Within rev-vdW-DF2, parallel-stacked bilayer MoS2 in AbA BcB registry (under a vertical pressure of 2 GPa, sites lettered from the bottom, anions in capitals) (remark: not checked against measurements) is found to have a computed band gap of 1.07 eV.
wurtzite AlN with Gd on 8.33% of the cation sites ((0001) film at -3% biaxial strain, one quasi-random Al44Gd4N48 cell, lowest unconstrained path found for polarization reversal in 48 formula units) was studied in HSE06 on r²SCAN+rVV10 geometries (remark: 4f levels left out), where its computed band gap (at the transition state) equals 4.57 eV.
Within HSE06 on r²SCAN+rVV10 geometries, w-Al0.75Sc0.25N:Gd with Gd at 8.33% of cation sites (stress-free, one quasi-random Al32Sc12Gd4N48 cell, uniform polarization reversal through the layered hexagonal structure) (remark: 4f levels left out) is found to have a computed band gap (at the transition state) of 2.70 eV.
Within HSE06 on r²SCAN+rVV10 geometries, HfO2 (monoclinic, P21/c) (clamped to the polar phase's (011) plane at -1% biaxial strain, in its own lowest orientation) (remark: not checked against measurements) is found to have a computed band gap of 5.97 eV.
P42/nmc tetragonal ZrO2, Al on 12.5% of cation sites, compensating O vacancies on 3.12% of O sites (stress-free, one quasi-random Zr28Al4O62 cell) was studied in DFT-PBEsol (remark: not checked against measurements; the tetragonal cell is distorted, and is tetragonal only on average), where its computed band gap (counting any defect levels) equals 3.77 eV.
polar o-Hf0.5Zr0.5O2 with 18.8% of the cations replaced by Yb and 4.69% of the O sites left vacant as compensation (stress-free, one quasi-random Hf13Zr13Yb6O61 cell) was studied in DFT-r2SCAN (remark: not checked against measurements; the polar phase is strongly distorted; 4f levels left out), where its computed band gap (counting any defect levels) equals 3.86 eV.
Sn-doped monoclinic HfO2 (P21/c) with 3.12% of cation sites doped and uncompensated O vacancies on 1.56% of O sites (stress-free, one quasi-random Hf31SnO63 cell) was studied in DFT-HSE06 (remark: not checked against measurements), where its computed band gap (counting any defect levels) equals 3.65 eV.
monoclinic Hf0.5Zr0.5O2, space group P21/c, with Ba on 6.25% and Ta on 12.5% of cation sites (stress-free, one quasi-random Hf13Zr13Ta4Ba2O64 cell) was studied in r²SCAN+rVV10 (remark: not checked against measurements; the monoclinic phase is strongly distorted), where its computed band gap (counting any defect levels) equals 3.82 eV.
Within HSE06 on r²SCAN+rVV10 geometries, Ce-doped polar orthorhombic ZrO2 (Pca2₁) with Ce on 6.25% of cation sites ((001) film at -1% biaxial strain, one quasi-random Zr30Ce2O64 cell) (remark: not checked against measurements) is found to have a computed band gap (counting any defect levels) of 4.05 eV.
Within DFT-r2SCAN, antipolar orthorhombic (Pbca) HfO2 with Zr on 75% of the cation sites, with the dopants filling adjacent cation planes in turn, normal to the polar phase's a axis (stress-free, Zr24Hf8O64 cell) is found to have a computed band gap (counting any defect levels) of 4.40 eV.
Within HSE06 on r²SCAN+rVV10 geometries, polar o-Hf0.5Zr0.5O2 with 6.25% of the cations replaced by La and 1.56% of the O sites left vacant as compensation ((111) film at 0% biaxial strain, one quasi-random Hf15Zr15La2O63 cell, uniform polarization reversal with oxygen crossing the cation planes, through Pbcm) is found to have a computed band gap (at the transition state) of 5.06 eV.
Within DFT-r2SCAN, polar o-HfO2 with 6.25% of the cations replaced by Y and 1.56% of the O sites left vacant as compensation ((111) film at -2% biaxial strain, one quasi-random Hf30Y2O63 cell) (remark: not checked against measurements) is found to have a computed band gap (counting any defect levels) of 3.86 eV.
Within HSE06 on r²SCAN+rVV10 geometries, B-substituted AlN in the layered hexagonal phase, kept flat, with B at 16.7% cation-site occupancy (clamped to the wurtzite phase's (0001) plane at +2% biaxial strain, one quasi-random Al40B8N48 cell) (remark: this method missed its lab check) is found to have a computed band gap (counting any defect levels) of 4.65 eV.
Within r²SCAN+rVV10, Si-substituted anatase TiO2 (1 Si on Ti sites per 16 formula units) (stress-free, space group P-4m2) (remark: not checked against measurements) is found to have a computed band gap of 2.35 eV.
Within HSE06 on r²SCAN+rVV10 geometries, w-GaN:Sc with Sc at 58.3% of cation sites (stress-free, one quasi-random Sc28Ga20N48 cell, uniform polarization reversal through the layered hexagonal structure) is found to have a computed band gap (at the transition state) of 2.48 eV.
Within DFT-r2SCAN, cerium-doped HfO2, monoclinic P21/c polymorph, 6.25% cation-site doping (clamped to the polar phase's (111) plane at +3% biaxial strain, in its own lowest orientation, one quasi-random Hf30Ce2O64 cell) (remark: not checked against measurements) is found to have a computed band gap (counting any defect levels) of 2.52 eV.
Within HSE06 on r²SCAN+rVV10 geometries, wurtzite GaN with Yb on 25% of the cation sites (stress-free, one quasi-random Ga36Yb12N48 cell, uniform polarization reversal through the layered hexagonal structure) (remark: 4f levels left out) is found to have a computed band gap (at the transition state) of 2.29 eV.
Within HSE06 on r²SCAN+rVV10 geometries, Yb-substituted m-phase ZrO2 (P21/c) with an Yb cation fraction of 6.25% and a compensating O-vacancy fraction of 1.56% (stress-free, one quasi-random Zr30Yb2O63 cell) (remark: not checked against measurements; 4f levels left out) is found to have a computed band gap (counting any defect levels) of 5.02 eV.
Within HSE06 on r²SCAN+rVV10 geometries, non-polar orthorhombic (Pbcn) HfO2 with Ce on 12.5% of the cation sites, with the dopants filling adjacent cation planes in turn, normal to the polar phase's a axis (stress-free, Hf28Ce4O64 cell) (remark: not checked against measurements) is found to have a computed band gap (counting any defect levels) of 4.20 eV.
Within DD-PBE0 on r²SCAN+rVV10 geometries, TiO2 in the rutile structure with F on 4 of the O sites and 1 Ti site left vacant in 16 formula units (lowest arrangement found, stress-free, space group P1) (remark: not checked against measurements) is found to have a computed band gap of 3.34 eV.
Within DFT-PBEsol, wurtzite AlN with 4.17% Li and 8.33% Ti on the cation sublattice (stress-free, one quasi-random Al42Ti4Li2N48 cell) (remark: the same calculation in HSE06 missed its lab check) is found to have a computed band gap (counting any defect levels) of 2.10 eV.
rutile TiO2 with 1 Sc for Ti and 1 F for O in 16 formula units (lowest arrangement found, stress-free, space group Cm) was studied in DD-PBE0 on r²SCAN+rVV10 geometries (remark: not checked against measurements), where its computed band gap equals 3.15 eV.
Within DFT-HSE06, wurtzite AlN in which Ti replaces 2.08% of the cations and C replaces 2.08% of the anions (stress-free, one quasi-random Al47TiCN47 cell) (remark: this method missed its lab check) is found to have a computed band gap (counting any defect levels) of 5.04 eV.
Within HSE06 on r²SCAN+rVV10 geometries, Si-doped polar orthorhombic ZrO2 (Pca2₁) with Si on 6.25% of cation sites ((001) film at -1% biaxial strain, one quasi-random Zr30Si2O64 cell, uniform polarization reversal with oxygen crossing the cation planes, through Pbcm) is found to have a computed band gap (at the transition state) of 5.48 eV.